Computed values

| Crystal | System | Functional | Remark | Result |
|---|---|---|---|---|
| gaseous MoCpH | name: (cyclopentadienyl)hydridomolybdenum | CCSD(T)//ωB97X-D3(BJ) | not checked against measurements | anion VDE 1.21 eV |
| gaseous CH2FCl | name: chlorofluoromethane | r2SCAN-D4//ωB97X-D3(BJ) | not checked against measurements; not a one-electron transition, so may not be a spectrum's first strong band | anion VDE (anion is a weakly bound complex of fragments) 3.56 eV |
| gaseous HNCO | name: isocyanic acid | ωB97M-V//ωB97X-D3(BJ) | not checked against measurements; the ion is at best metastable | anion VDE 0.90 eV |
| gaseous tBu-dad | name: 1,4-di-tert-butyl-1,4-diazabutadiene | ωB97M-V//ωB97X-D3(BJ) | not checked against measurements | anion VDE 0.59 eV |
| gaseous HfCl(NMe2) | name: chloro(dimethylamido)hafnium | ωB97M-V//ωB97X-D3(BJ) | not checked against measurements | anion VDE 0.73 eV |
| gaseous Rh(MeCp)(CO) | name: carbonyl(methylcyclopentadienyl)rhodium | B2GP-PLYP-D3(BJ)//ωB97X-D3(BJ) | not checked against measurements; lacks the spin-orbit correction | anion VDE 2.03 eV |